compound & symmetry & system & theory & remark & result \\
\hline
ordered Cs$_{0.5}$K$_{0.5}$LiCdO$_2$ & Cm & - & DFT-r2SCAN & - & E$_{form}$ -1.5 eV/atom \\
ordered SnS$_{0.5}$Se$_{1.5}$ & P-1 & 2D sheet, 1-layer & r²SCAN+D3(BJ) & - & ionization energy 6.4 eV \\
W3Si5C8 & Cm & Al substituting for Si (site 5 of 5), 1 in 10 & WC & doubtful: it includes the strain energy of another functional's geometry & ΔE$_{sub}$ 0.3 eV \\
Sr2Ir3CuGa4 & P-4m2 & - & HSEsol & - & N(E) within ~0.4 eV of E$_F$ 0.369 states/eV per atom \\
chalcopyrite cadmium silicon arsenide & - & Sb at the Cd position, 1 out of 8 & DFT-r2SCAN & - & calculated HOMO-LUMO gap 0.000 eV \\
Mg$_2$LaSi$_2$ & P4/mmm & neutral Si on the Mg site, 40-atom cell, μ$_i$ = μ$_i$(pure element) & DFT-PBEsol & - & defect formation energy 0.9 eV \\
Hf$_2$Zr$_4$Si$_3$ & Amm2 & - & r²SCAN+SOC & - & N(E) within ~0.4 eV of E$_F$ 0.613 states/eV per atom; enthalpy of mixing ΔH$_{mix}$ from the P-62m end members Hf$_2$Si and Zr$_2$Si -27.79 meV per atom \\
ordered In$_{0.4}$Ga$_{0.6}$As$_{0.8}$Sb$_{0.2}$ & F222 & Hg at the In position, 1 out of 6 & PET-OMAD-S (machine-learned potential) & - & ΔE$_{sub}$ 0.5 eV \\